Computed values

crystal & case & theory & remark & Fermi-referenced Ru 3d5/2 XPS binding energy calibrated to a single measured peak [eV] & ΔE$_{B}$(Ru 3d5/2) relative to the substrate line [eV] \\
\hline
Ru(0001), with a quarter layer of O in hcp hollows (2×2) & surface Ru atom (bonded to 9 Ru, and to S of the adsorbate; 1.2 Å below the adsorbate-free surface's top heavy atom; one of 2 alike) beside the adsorbed product of the step H2S → SH* + H* (H2S dissociates at a bond to H), coverage 0.99 per nm² & RPBE ΔSCF on r2SCAN+rVV10 geometries & the product may have lower forms & 279.70 & -0.29 \\